Simulation summary

We ran rev-vdW-DF2 on the reaction Al(N(CH3)2)(CH3)* → Al(CH3)* + N(CH3)2* on Mo(110) (remark: this method missed its lab check) and found that its forward activation barrier from the adsorbed reactant is 0.29 eV.

When the (32$\bar{5}$2) twin boundary in hexagonal close-packed zirconium is calculated with PBEsol + Landauer transport (remark: the same calculation in r2SCAN missed its lab check; may include another fault beside the boundary; a lower structure may exist; may depend on the cell's size), the area-specific resistance is 2.18 fΩ m², the average reflection probability R is 53.3 % and the areal Landauer conductance is 0.2440 ×10¹⁵ S/m².